Fm-3m Mg2Si(110) on Immm Rb2PtS2(011) / r2SCAN+rVV10 with HSE06 band edges / valence band offset Ev(Mg2Si) − Ev(Rb2PtS2) 1.79 eV / conduction band offset Ec(Mg2Si) − Ec(Rb2PtS2) -0.0792 eV
Pmc21 AlGaN2 (100) [wurtzite (11-20)]/Cm AlGa3N4 (010) [wurtzite (11-20)] stack / r2SCAN+rVV10 with HSE06 band edges / valence band offset Ev(AlGaN2) − Ev(AlGa3N4) -0.272 eV / conduction band offset Ec(AlGaN2) − Ec(AlGa3N4) 0.385 eV
ReSb on amorphous SiO2 / r2SCAN with HSE06 band edges (remark: a learned potential made the glass; doubtful) / hole injection barrier 4.80 eV
Pa-3 PdSb2(100) on Fm-3m RbH(100) / r2SCAN+rVV10 with HSE06 band edges (remark: this method failed a lab check: a barrier's change between two metals on one substrate) / electron injection barrier 2.47 eV / hole injection barrier 1.43 eV